clean Si(111)-2×2 with adatoms, band of the Si-H stretch of SiH bonded to four Si (one mode per cell) at the reacting site after the step PH3(g) → PH2* + H* (at an adatom and the nearest rest atom (bare Si and bare Si)), 1.5 nm² cell
functional: rev-vdW-DF2
remark: the product may have lower forms
ω_harm: 2049 cm^-1

NH2-functionalized (101) face of α-cristobalite SiO2 (4.9 groups/nm²), band of the symmetric N-H stretch of weakly hydrogen-bonded NH2 bonded to Si (the higher in wavenumber of 2 such; 2 modes per cell) at the reacting site before the step N-H* + Hf(NEtMe)4 → N-Hf(NEtMe)3* + HNEtMe, 1.6 nm² supercell
functional: rev-vdW-DF2
remark: such values missed their lab check in r2SCAN+rVV10; one of several forms of this termination
harmonic vibrational frequency (intensity-weighted average): 3340 cm^-1

α-aluminum oxide in R-3c, Zn(Al)-C(Al) pair, charge +2, C1 symmetry, local vibrational mode: the highest of 3, mainly a stretch of O-C
functional: HSE06 at r2SCAN's lattice
remark: its lab check passed, but had no case like this
harmonic vibrational wavenumber: 1480 cm^-1

hydroxylated m-HfO2(-111) with 2.3 terminal and 2.3 bridging OH groups per nm², band of the O-H stretch of OH bonded to Hf (one mode per cell) at the reacting site after the step (O)2HfCl2* + H2O → (O)2HfCl(OH)* + HCl (earlier: HfCl4 binds at O-H and loses Cl as HCl, then the grafted group loses Cl as HCl to another O-H), 1.3 nm² supercell
functional: r2SCAN+rVV10
remark: such values missed their lab check in r2SCAN+rVV10; the product may have lower forms
ω_harm: 3809 cm^-1
fundamental frequency in the Morse oscillator model: 3623 cm^-1
harmonic frequency with H replaced by D: 2772 cm^-1